Calculated properties

| formula | symmetry | system | theory | remark | result |
|---|---|---|---|---|---|
| MoTaN2 | P4/mmm | - | r²SCAN+rVV10 | doubtful | electronic density of states near the Fermi level (within about 0.2 eV) 0.530 states/eV per atom |
| Fe2Co4PbSi | R-3m | - | PBE | - | E_form -0.02 eV per atom |
| In2GeSiO7 | Cm | +3% biaxial strain in the (001) plane | r2SCAN | - | volume 12.8 Å³/atom |
| Zn5Se2Te3 | R3m | -2.4% (0001) biaxial strain | Stillinger-Weber (force field) | - | ΔE vs. the undeformed cell 15.48 meV atom⁻¹; average in-plane stress (σ_xx + σ_yy)/2 (tensile > 0) -4.316 GPa |
| Ga2AlPAs2 | I-4m2 | -3.6% (100) biaxial strain, out-of-plane dimension fixed | PBEsol | - | electron effective mass 0.33 m0 |
| LuYAl2O6 | R32 | +0.5% biaxial strain in the (10-10) plane | PBEsol | doubtful: the cells may differ in a second way, such as a distortion that only some of them made, so their differences needn't come from the stated change | volume 10.0 Å³/atom |
| SnSiC2 | P63mc | -0.75% [11-20] uniaxial strain | PBEsol | - | mean lateral strain ε_lat 0.144 % |
| MnI2O7 | Cmcm | - | PBE+U | - | volume 14.6 Å³/atom |
| Sr3GaPO7 | P63mc | in the unit cell of Ba3GaPO7 | r2SCAN | doubtful | directional harmonic mean hole mass ⟨1/m_h*⟩⁻¹ 2.806 m0 |
| Sr2HfTiO6 | P4/mmm | +1% [110] uniaxial strain | PBEsol | - | mean lateral strain ε_lat -0.196 % |
| Li2CoGeO4 | P2/m | - | PBEsol | - | shortest bond length from Ge to its first coordination sphere 1.876 angstrom; longest Ge bond length in the first coordination shell 1.960 angstrom |
| In4SeS3 | P1 | +1.5% biaxial strain in the (001) plane, other dimensions held | r²SCAN+D3(BJ) | - | computed lowest direct band-gap energy E_dir 1.858 eV |